Computed values

formula	symmetry	system	functional	remark	result
low-density amorphous structure of InGaZnO₄ at 5.53 grams per cubic centimetre	-	O atom (bonded to 2 In and 2 Ga; 3.20 Å from the defect) at an O vacancy holding one H (charge +1; as H on metal; the missing O was bonded to 2 In and 1 Zn; nearest metals In at 2.1 Å, In at 2.1 Å, Zn at 2.7 Å, Zn at 3.6 Å and Zn at 3.6 Å)	r2SCAN meta-GGA	not checked against measurements; a learned potential made the glass; without the cell's charged background, about 0.2 eV higher per unit of positive charge; with the core hole its sign may differ	initial-state O 1s binding energy relative to the average for oxygen in the defect-free film 0.63 eV; initial-state oxygen 1s core-electron binding energy minus that of the same atom without the defect 0.03 eV
the gas-phase oxidative addition Rh(acac) + SiH4 → RhH(SiH3)(acac)	-	acac: acetylacetonate	ωB97X-D3(BJ)	a ground state's spin is unsure; the bond is only partly broken in the product	entropy of reaction at 298 K and 1 bar -164.5 J/(mol K); ZPE contribution to the enthalpy of reaction 9.8 kJ/mol
Al-terminated CsCl-type NiAl(100) with 16.0 O atoms per nm², deposited at random and annealed	-	mean of 2 samples, 131 Å² surface cell	r2SCAN + Boltzmann transport	this method missed its lab check on pure metals	diffuse scattering fraction 1 - p (0 for specular scattering) 0.477; Δρ·d per surface, thick-film limit 5.42 μΩ cm nm
gas-phase ligand exchange Ni(CH2CHCH2)Cp + SiH3N(CH3)2 → Ni(N(CH3)2)Cp + SiH3CH2CHCH2	-	-	transition-state theory with Eckart tunneling on ωB97M-V//ωB97X-D3(BJ)	not checked against measurements; needs a change of spin, so may be far slower	log10 k (k in cm³ molecule⁻¹ s⁻¹, 100 °C, triplet path, high-pressure limit) -31.1; log10 k (k in cm³ molecule⁻¹ s⁻¹, 200 °C, triplet path, high-pressure limit) -27.8; log10 k (k in cm³ molecule⁻¹ s⁻¹, 300 °C, triplet path, high-pressure limit) -25.7; log10 k (k in cm³ molecule⁻¹ s⁻¹, 400 °C, triplet path, high-pressure limit) -24.1
amorphous In-Zn mixed oxide with a molar In-to-Zn ratio of 1:5	-	In atom (neighbours O at 2.12, 2.17, 2.20 and 2.33 Å; H at 1.73 Å; nearest metal Zn at 3.02 Å; 1.73 Å from the defect) at an O vacancy holding one H (charge -1; as H on metal; the missing O was bonded to 3 In; nearest metals In at 2.1 Å, In at 2.1 Å, In at 2.3 Å, In at 3.5 Å and Zn at 3.5 Å)	LAK ΔSCF on r2SCAN geometries	not checked against measurements; a learned potential made the glass; it may ionize in a larger cell; metals trap two of the electrons, and in HSE06 such forms are almost never as stable as charge +1; without the cell's charged background, about 0.2 eV higher per unit of positive charge	In 3d core-level binding energy shift relative to the In average in the defect-free film -0.07 eV
thermal ALD of Mo on Mo(110) from MoOCl3, then chd	-	doses: 10 Pa for 2 s then 100 Pa for 10 s, with 5 s purges, chd: 1,3-cyclohexadiene	a mean-field microkinetic model on r2SCAN+rVV10//rev-vdW-DF2 (worse than guessing on published processes)	this model missed its lab check; saturation is unsure, as dense layers rebuild the surface; no growth of Mo, with solid MoO2 favoured; that may be false, as this functional puts deposition too far uphill	net Mo deposition per ALD cycle at 200 °C 0.00 atoms/nm²; net Mo deposition per ALD cycle at 300 °C 0.00 atoms/nm²; net Mo deposition per ALD cycle at 400 °C 0.00 atoms/nm²
gaseous pentaethoxotantalum (Ta(OEt)5)	-	Ta atom (bonded to 5 O), in the isolated-molecule limit	r2SCAN+rVV10	-	minimum bond distance r_min(Ta–O) 1.90 Å; longest Ta–O bond length 1.92 Å
amorphous In-Ga-Zn-O (In:Ga:Zn = 10:1:1)	-	O atom (bonded to 4 In; 2.93 Å from the defect) at an O vacancy holding one H (charge +1; as H on metal; the missing O was bonded to 3 In; nearest metals In at 1.9 Å, In at 2.2 Å, In at 2.8 Å, In at 3.3 Å and In at 3.6 Å)	r2SCAN meta-GGA	not checked against measurements; a learned potential made the glass; without the cell's charged background, about 0.2 eV higher per unit of positive charge; with the core hole its sign may differ	initial-state O 1s binding energy relative to the average for oxygen in the defect-free film 0.53 eV; initial-state oxygen 1s core-electron binding energy minus that of the same atom without the defect 0.30 eV
elementary step cyclo[CCH(O)CHCHCHCH₂]* → cyclo[CCH(O)CHCHCHCH]* + H* on the Rh(211) surface	-	-	r2SCAN+rVV10//rev-vdW-DF2	the same calculation in rev-vdW-DF2 missed its lab check; the slab's lower magnetic state isn't used	energy barrier for the surface reaction from the adsorbed initial state 0.78 eV
gaseous Rh(EtCp)(CO)	-	name: carbonyl(ethylcyclopentadienyl)rhodium	ωB97M-V//ωB97X-D3(BJ)	a ground state's spin is unsure	Eel(S = 1) − Eel(S = 0) 0.13 eV
krypton–tin neutral-atom pair in isolation	-	lowest of the calculated electronic states	scalar-relativistic r2SCAN	-	energy separation of the two lowest-lying electronic configurations found at an internuclear distance of 0.35 Å 0.16 eV; energy separation of the two lowest-lying electronic configurations found at an internuclear distance of 0.4 Å 0.05 eV; energy separation of the two lowest-lying electronic configurations found at an internuclear distance of 0.45 Å 0.77 eV; energy separation of the two lowest-lying electronic configurations found at an internuclear distance of 0.6 Å 0.24 eV; energy separation of the two lowest-lying electronic configurations found at an internuclear distance of 0.7 Å 0.83 eV; energy separation of the two lowest-lying electronic configurations found at an internuclear distance of 2.8 Å 0.99 eV
monoclinic ZrO2	P21/c	vanadium (V, which isn't a vacancy) on Zr's site, charge +1, atom: O with 3 Zr at 2.06 to 2.14 Å, 2.8 Å from the defect	PBEsol ΔSCF on r2SCAN geometries	such values missed their lab check	ΔEB(O 1s) relative to the same site in the perfect lattice -0.39 eV; O 1s XPS chemical shift vs. the mean of all oxygen sites in the defect-free crystal -0.17 eV
antiparallel PtSe₂ bilayer undergoing an interlayer translation from the AbC AcB to the AbC BaC registry	-	biaxially strained by +4%, stacking written from the bottom layer up, anion sites capitalized	r2SCAN+rVV10	not checked against measurements	critical shear stress for interlayer sliding 560 MPa; 2D elastic stiffness constant C11 of the monolayer 71.5 N/m; 2D elastic stiffness constant C12 of the monolayer 12.3 N/m
single Pd atom on freestanding 1T-SnS₂ monolayer with one S vacancy in the top S layer	-	-	rev-vdW-DF2 on r2SCAN+rVV10 geometries	not checked against measurements	through-sheet diffusion barrier from the deepest site 1.56 eV
gas-phase EI fragmentation NiOBr + e⁻ → [NiBr]⁺ + O + 2e⁻	-	-	PBE0-D3(BJ)//ωB97X-D3(BJ)	not checked against measurements; a ground state's spin is unsure	minimum energy thermochemically required for the reaction at 0 K 12.22 eV
Si₂N₂O glass	-	one H2O molecule, most stable site in a single supercell, center 2.23 Å from the nearest unperturbed host atom, shortest guest–host distance d(H–N) = 1.69 Å, static	r2SCAN+rVV10	a learned potential made the glass; for the intact gas, which may also react with the glass	7th highest harmonic vibrational wavenumber of the guest in the rigid glass 390 1/cm; 8th highest harmonic vibrational wavenumber of the guest in the rigid glass 320 1/cm; 9th highest harmonic vibrational wavenumber of the guest in the rigid glass 240 1/cm